First-principles data

(311̄) ordered ZnSnSb₀.₅As₁.₅ surface in C2, monoclinic by r2SCAN+rVV10 -> E_surf 0.74 J/m2
(221) LiY₂Si₂ surface in P4/mbm, tetragonal by r²SCAN -> E_surf 1.30 J/m2
(112) Pd₅AuTe surface in P4/mmm, tetragonal by r²SCAN -> E_surf 1.06 J/m2
(111) LaScAu surface in P4/nmm, tetragonal by r2SCAN+rVV10 -> E_surf 1.28 J/m2
(001) Y₃Au₄Al₇ surface in C2/m, monoclinic by r²SCAN -> E_surf 1.38 J/m2
(131) Zr₆C₃O₂ surface in C2/m, monoclinic by r²SCAN -> E_surf 1.72 J/m2
(001) Sc₄Mn₄Si₇ surface in I4/mmm, tetragonal by r²SCAN -> E_surf 1.74 J/m2
(110) HgBeTe₂ surface in I4̄2d, tetragonal by r2SCAN+rVV10 -> E_surf 0.39 J/m2
(010) ZrTiPd surface in Amm2, orthorhombic by r2SCAN+rVV10 -> E_surf 2.13 J/m2
(112̄3) PrMg₂Ni₈Pd surface in R3̄m, rhombohedral by r²SCAN -> E_surf 1.83 J/m2
(100) β-TaON surface by GGA-PBEsol -> E_surf 1.41 J/m2
(010) monoclinic ZnAs₂ surface by r2SCAN+rVV10 -> E_surf 0.75 J/m2
(0001) TlScS₂ surface in P6₃/mmc, hexagonal by r²SCAN -> E_surf 0.17 J/m2
Hf2AlSi2 in Immm, (112) surface by r²SCAN -> E_surf 1.51 J/m2
W3B in Cmcm, (041) surface by r²SCAN -> E_surf 3.33 J/m2
(211) TaMn surface in Pm3̄m, cubic, NM calculation by r²SCAN -> E_surf 3.59 J/m2
(101̄0) BaSn₃O₄ surface in P6̄2c, hexagonal by r²SCAN -> E_surf 0.39 J/m2
(202̄5) Mn₆Fe₇ surface in R3̄m, rhombohedral by r²SCAN -> E_surf 2.21 J/m2
(251) Nb₆Si₅ surface in Ibam, orthorhombic by r²SCAN -> E_surf 2.21 J/m2
Pb3FeSn12Te16 in R3m, (02-21) surface by r2SCAN+rVV10 -> E_surf 0.34 J/m2
BiOS in I4/mmm, (107) surface by r2SCAN+D4 (remark: may be polar) -> E_surf 0.65 J/m2
(101̄) Hg₇AuIn₃₂Se₂₄ surface in P1, triclinic by r2SCAN+rVV10 (remark: perhaps lowered by a distortion) -> E_surf 0.46 J/m2
(41̄3̄2) Ba₁₂MgAu₇ surface in R3̄, rhombohedral by r²SCAN -> E_surf 0.38 J/m2
(001) Cd₂InSb₅ surface in C2/m, monoclinic by r2SCAN+rVV10 -> E_surf 0.49 J/m2